{"formula": "MoAl₅", "sg": "#167", "case": "substitutional In on the Mo site, 1 out of 8", "xc": "HSE06 hybrid DFT", "substitution energy [eV]": 4.18}
{"formula": "HfZr₃S₆Se₂", "sg": "#10", "case": "substitutional Lu on the Zr site (site 3 of 3), 1 out of 6", "xc": "r²SCAN+D3(BJ)", "substitution energy [eV]": 0.33}
{"formula": "MnGa₁₂", "sg": "#204", "case": "substitutional Co on the Mn site, 1 out of 4", "xc": "r²SCAN+rVV10", "remark": "doubtful: it includes the strain energy of another functional's geometry", "substitution energy [eV]": 0.27}
{"formula": "K₂Pb₂O₃", "sg": "#199", "case": "substitutional Sn on the Pb site, 1 out of 8", "xc": "vdW-DF3-opt1", "substitution energy [eV]": -0.72}